Compound & Space group & Method & Result \\
\hline
Hf2Ir2GeSe & P-4m2 & r2SCAN+rVV10 & ρ_calc 13.04 g/cc; signed distance to the hull of all other phases (positive above) 217 meV per atom; E_coh per atom 6.74 eV per atom; N(EF) 0.05 per eV per atom \\
RbAlSi2O6 & P2_1 & r²SCAN & V/N 15.5 Å³/atom \\